According to LAK on r2SCAN geometries, an O atom (bonded to 2 Ga and 2 Zn at 1.89 to 2.08 Å) in low-density amorphous InGaZnO4 (4.75 g/cm³) (defect-free, quenched sample 7) (remark: such values missed their lab check; a learned potential made the glass) has a ¹⁷O quadrupolar coupling constant C_Q of -2.88 MHz.